MACE-MPA-0 (machine-learned potential) predicts that IrRhAl4 (#12) has a mean atomic volume of 14 A^3/atom.